Computed values

crystal  space group  method  bulk modulus [GPa]
IrCo3Si4  R3  PBEsol  248
Cd5Se2Te4Zn  P3m1  Stillinger-Weber (force field)  48
BaNi4Sr  Immm  PET-OMat-S (machine-learned potential)  57
TaNbMo8  P-1  PET-MAD-S 1.6 (machine-learned potential)  177